HISS run on wurtzite GaN in P63mc, Be on Ga's site, net spin 1 μB at charge 0 and 0 μB at charge -1 (remark: this level is far from its measurements; such barriers missed their lab check, and real ones can be far lower) finished: classical barrier for electron capture at charge state 0 (configuration-coordinate diagram) = 1.86 eV